{"formula": "initially unpassivated rhodium (111) surface with chlorine adsorbed to an areal density of 4.0 atoms/nm²", "case": "removal of one surface atom as RhCl3(g), 0.75 nm² supercell", "xc": "RPBE//r²SCAN+rVV10", "remark": "not checked against measurements; an upper bound; its electronic state is in doubt; r2SCAN+rVV10's magnetism here may be an artefact", "removal energy (at the easiest site found, with any ligands taken from the surface) [eV]": 5.49}
{"formula": "H-covered 4H-SiC(000-1) face (H:C = 1:1 in the top layer) after 12.2 H per nm² are replaced by I", "case": "removal of one surface atom as SiI4(g), 0.98 nm² supercell", "xc": "r²SCAN+rVV10", "remark": "not checked against measurements; a rebuilt layer, which a real surface needn't reach; an upper bound; on the hexagonally stacked one of this polytype's two terraces", "removal energy (at the easiest site found, with any ligands taken from the surface) [eV]": 0.75}
{"formula": "Ir(111)-O(2×2) at θ_O = 1/4 ML in fcc sites, after 15.7 nm⁻² of F adsorb", "case": "removal of one surface atom as IrF3(g), 1.02 nm² supercell", "xc": "r²SCAN+rVV10", "remark": "not checked against measurements; a rebuilt layer, which a real surface needn't reach; an upper bound", "removal energy (at the easiest site found, with any ligands taken from the surface) [eV]": 4.19}
{"formula": "GaN(0001), with three F for every four top Ga atoms, after adsorbing 5.7 HF per nm²", "case": "removal of one surface atom as GaF3(g), 1.05 nm² cell", "xc": "rev-vdW-DF2//r²SCAN+rVV10", "remark": "not checked against measurements; a rebuilt layer, which a real surface needn't reach; an upper bound; the polar slab has an unscreened field", "removal energy (at the easiest site found, with any ligands taken from the surface) [eV]": 3.40}
{"formula": "Si(111)-(2×2) with adatoms and rest atoms and 7.8 HCl nm⁻² adsorbed on the initially clean surface", "case": "removal of one surface atom as SiCl3(g), 1.53 nm² supercell", "xc": "rev-vdW-DF2//r²SCAN+rVV10", "remark": "not checked against measurements; a rebuilt layer, which a real surface needn't reach; an upper bound", "removal energy (at the easiest site found, with any ligands taken from the surface) [eV]": 2.66}
{"formula": "initially bare Ru(0001), after adsorbing 5.3 I per nm²", "case": "removal of one surface atom as RuI3(g), 0.76 nm² cell", "xc": "r²SCAN+rVV10", "remark": "not checked against measurements; an upper bound", "removal energy (at the easiest site found, with any ligands taken from the surface) [eV]": 11.31}
{"formula": "initially bare Si0.5Ge0.5(100), with buckled dimers (p(2×2)), after adsorbing 6.5 O per nm²", "case": "removal of one surface atom as Si(g), 1.23 nm² cell", "xc": "r²SCAN+rVV10", "remark": "not checked against measurements; a rebuilt layer, which a real surface needn't reach; an upper bound; one random arrangement of the alloy", "removal energy (at the easiest site found, with any ligands taken from the surface) [eV]": 6.14}
{"formula": "initially bare a-InGaZnO4 with 12.0 HCl adsorbed per nm²", "case": "removal of one surface atom as GaCl3(g), 1.16 nm² supercell", "xc": "RPBE//r²SCAN+rVV10", "remark": "not checked against measurements; a rebuilt layer, which a real surface needn't reach; an upper bound; one patch of a glass that a learned potential made", "removal energy (at the easiest site found, with any ligands taken from the surface) [eV]": 1.18}
{"formula": "H-passivated Ge(110) (one H per top Ge atom) in which 2.2 H/nm² have been swapped for Br", "case": "removal of one surface atom as GeBr2(g), 1.36 nm² supercell", "xc": "RPBE//r²SCAN+rVV10", "remark": "not checked against measurements; an upper bound", "removal energy (at the easiest site found, with any ligands taken from the surface) [eV]": 2.28}
{"formula": "diamond(111), with one H on each top C atom, after replacing 9.1 H per nm² by F", "case": "removal of one surface atom as CF2(g), 0.88 nm² cell", "xc": "rev-vdW-DF2//r²SCAN+rVV10", "remark": "not checked against measurements; an upper bound", "removal energy (at the easiest site found, with any ligands taken from the surface) [eV]": 8.36}
{"formula": "bare AlN(10-10) following chlorine adsorption, 8.6 × 10¹⁴ cm⁻² Cl added", "case": "removal of one surface atom as AlCl3(g), 0.93 nm² supercell", "xc": "rev-vdW-DF2//r²SCAN+rVV10", "remark": "not checked against measurements; a rebuilt layer, which a real surface needn't reach; an upper bound", "removal energy (at the easiest site found, with any ligands taken from the surface) [eV]": 3.31}